[HSE12s] CrPO5, substitutional Si on the P site (Si_P) in a sheet, 1 out of 4: total spin magnetic moment of the cell = 3 Bohr magnetons